First-principles data

trititanium aluminide [#194], (10-10) slab, top layer 2 Ti, then TiAl
functional: r²SCAN
specific surface energy: 2.21 J/m2

V<sub>3</sub>Te<sub>4</sub> [#12], (100) slab, top layer a half-occupied layer of V, then Te
functional: r²SCAN
specific surface energy: 0.77 J/m2

C49-titanium disilicide, (110) slab, top layer Ti, then Si
functional: r²SCAN
specific surface energy: 1.94 J/m2

Sr<sub>3</sub>In<sub>5</sub> [#63], (100) slab, top layer Sr<sub>3</sub>In<sub>5</sub>, then Sr<sub>3</sub>In<sub>5</sub>
functional: r²SCAN
specific surface energy: 0.74 J/m2

ScCoSi2 [Cmcm], (010) surface, ending in Sc over 2 Si
functional: r²SCAN
specific surface energy: 1.37 J/m2

LaGaN [#166], (01-12) slab, top layer La, then Ga
functional: r²SCAN
specific surface energy: 1.03 J/m2

KSi<sub>2</sub>P<sub>3</sub> [#15], (110) slab, top layer 2 P, then 2 Si
functional: r²SCAN
specific surface energy: 0.66 J/m2

La<sub>5</sub>Co<sub>2</sub> [#15], (110) slab, top layer La, then Co
functional: r²SCAN
specific surface energy: 0.80 J/m2